| crystal | symmetry | method | result |
|---|---|---|---|
| AgBiCuO4 (silver bismuth copper oxide) | Imma | DFT (r2SCAN) | nearest neighbours (Cu–O) 1.97 Å; nearest neighbours (Bi–O) 2.15 Å; nearest neighbours (Ag–O) 2.26 Å |
| Ta4Ni3Te16 (tantalum nickel telluride) | C2/m | r²SCAN+rVV10 | nearest neighbours (Ni–Te) 2.54 Å; nearest neighbours (Ta–Te) 2.66 Å |
| C6H18Br4N2Po | Cc | r²SCAN+rVV10 | nearest neighbours (N–H) 1.03 Å; nearest neighbours (H–C) 1.09 Å; nearest neighbours (H–Br) 2.30 Å; nearest neighbours (Po–Br) 2.80 Å |
| Li4MnPu3Se8 (lithium manganese plutonium selenide) | R-3m | DFT (r2SCAN) | nearest neighbours (Mn–Se) 2.77 Å; nearest neighbours (Li–Se) 2.81 Å; nearest neighbours (Pu–Se) 2.87 Å |
| Ca2Pt3Ge2 (calcium platinum germanide) | C2/m | DFT (r2SCAN) | nearest neighbours (Pt–Ge) 2.53 Å; nearest neighbours (Ca–Ge) 3.00 Å |
| Li2V3O6 (lithium vanadium oxide) | P1 | r²SCAN+U | nearest neighbours (V–O) 1.89 Å; nearest neighbours (Li–O) 1.99 Å |
| Ce(AsO4)Br | C2/m | DFT (r2SCAN) | nearest neighbours (As–O) 1.67 Å; nearest neighbours (Ce–O) 2.20 Å; nearest neighbours (Ce–Br) 2.95 Å |
| CuMnSe2 (copper manganese selenide) | P1 | DFT (r2SCAN) | nearest neighbours (Cu–Se) 2.37 Å; nearest neighbours (Mn–Se) 2.50 Å |
| C20H13F3N2O2 | P-1 | r²SCAN+rVV10 | nearest neighbours (C–H) 1.08 Å; nearest neighbours (C–O) 1.22 Å; nearest neighbours (O–N) 1.26 Å; nearest neighbours (N–N) 1.28 Å; nearest neighbours (C–F) 1.34 Å; nearest neighbours (C–C) 1.38 Å |
| ZnH2Cl2 | P4_2/mmc | r²SCAN+rVV10 | nearest neighbours (H–H) 0.74 Å; nearest neighbours (Zn–Cl) 2.27 Å |
| ScAuIn | P-62c | DFT (r2SCAN) | nearest neighbours (Au–In) 2.78 Å; nearest neighbours (Sc–Au) 2.91 Å |
| C18H15FO | Pc | r²SCAN+rVV10 | nearest neighbours (C–H) 1.08 Å; nearest neighbours (C–C) 1.21 Å; nearest neighbours (C–F) 1.40 Å; nearest neighbours (C–O) 1.44 Å |